Simulation summary

Crystal & Symmetry & System & Method & Remark & Result \\
\hline
ordered Mg0.2Zn0.8O & #44 & substitutional Fe on the Zn site (site 2 of 2), Fe doping level: 12.5% & LDA+U & - & total magnetic moment per cell 4.094 Bohr magnetons; maximum local spin moment 3.683 Bohr magnetons \\
ordered In0.5Al0.5P & #115 & neutral P interstitial, calculated in a cell of 32 atoms & r2SCAN+rVV10 & doubtful & total magnetic moment per cell 0.000 Bohr magnetons; maximum local spin moment 0.000 Bohr magnetons \\
MgCd2Te3 & #156 & substitutional Sb on the Te site (next to 4 Cd), sublattice concentration 1/12 & LDA & doubtful & total magnetic moment per cell 0.405 Bohr magnetons; maximum local spin moment 0.070 Bohr magnetons \\
2H-WSSe & P63mc & Cl substituting for S, 1 in 8 & PBE & doubtful & total magnetic moment per cell 0.000 Bohr magnetons; maximum local spin moment 0.000 Bohr magnetons \\
GaAl5P6 & #21 & neutral P interstitial, calculated in a cell of 24 atoms & r2SCAN+D3(BJ) & doubtful & total magnetic moment per cell 0.957 Bohr magnetons \\
ScInGaN3 & #156 & substitutional Hg on the Ga site, sublattice concentration 1/4 & PBE & doubtful: the moment doesn't fit the electron count, so bands are partly filled on this k-mesh & total magnetic moment per cell 0.607 Bohr magnetons; maximum local spin moment 0.106 Bohr magnetons \\
La2PbS4 & #122 & substitutional Sb on the Pb site, sublattice concentration 1/4 & PBE & - & total magnetic moment per cell 0.998 Bohr magnetons; maximum local spin moment 0.263 Bohr magnetons \\
HfSi3O8 & #12 & neutral Si vacancy (site 2 of 2), calculated in a cell of 24 atoms & PBE & doubtful & total magnetic moment per cell 3.973 Bohr magnetons; maximum local spin moment 0.299 Bohr magnetons \\
Y2Sc2AlPN4 & Imm2 & neutral Y vacancy (site 2 of 2), 30-atom cell & PBEsol & doubtful: the moment doesn't fit the electron count, so bands are partly filled on this k-mesh & total magnetic moment per cell 0.608 Bohr magnetons; maximum local spin moment 0.111 Bohr magnetons \\
CdZn5S6 & #156 & neutral Zn vacancy (site 3 of 5), calculated in a cell of 36 atoms & r2SCAN+D3(BJ) & doubtful: the moment doesn't fit the electron count, so bands are partly filled on this k-mesh & total magnetic moment per cell 0.875 Bohr magnetons; maximum local spin moment 0.094 Bohr magnetons \\
rutile-type silicon dioxide & - & substitutional F on the O site, F doping level: 12.5% & WC & doubtful: the moment doesn't fit the electron count, so bands are partly filled on this k-mesh & total magnetic moment per cell 0.589 Bohr magnetons; maximum local spin moment 0.221 Bohr magnetons \\
ordered MoS0.5Se1.5 & #156 & neutral F interstitial, calculated in a cell of 24 atoms & PBE+D3(BJ) & doubtful & total magnetic moment per cell 0.057 Bohr magnetons; maximum local spin moment 0.010 Bohr magnetons \\
scandium(III) telluride & - & substitutional As on the Te site (6-fold site) in a sheet, As doping level: 8.33% & HSE06 & doubtful & total magnetic moment per cell 0.000 Bohr magnetons; maximum local spin moment 0.000 Bohr magnetons \\
CdAs2O6 & P-31m & neutral As vacancy, 27-atom cell & r2SCAN+rVV10 & - & total magnetic moment per cell 5 Bohr magnetons; maximum local spin moment 0.614 Bohr magnetons \\
Co2AlO4 & #74 & substitutional Zn on the Co site (4-fold site), sublattice concentration 1/8 & PBEsol & - & total magnetic moment per cell 3 Bohr magnetons; maximum local spin moment 2.371 Bohr magnetons \\
rhombohedral BiFeO3 & R3c & neutral Bi vacancy, 30-atom cell & LDA & - & total magnetic moment per cell 1 Bohr magnetons; maximum local spin moment 3.836 Bohr magnetons \\